Task: estimate the DFT-LDA result for BeCN2 (I-4m2).
Answer: lowest optical phonon at the zone centre (negative if imaginary) 364.1 cm⁻¹, mean electronic relative permittivity 3.783, long-wavelength refractive index (mean over directions) 1.945 and birefringence (extraordinary less ordinary index) 0.721

Task: estimate the HSE06 hybrid DFT result for Mg₂Pb₃S₃Se₂ (R3̄m, rhombohedral) (+2% biaxial strain in the (10-10) plane).
Answer: lowest optical phonon at the zone centre (negative if imaginary) 28.18 cm⁻¹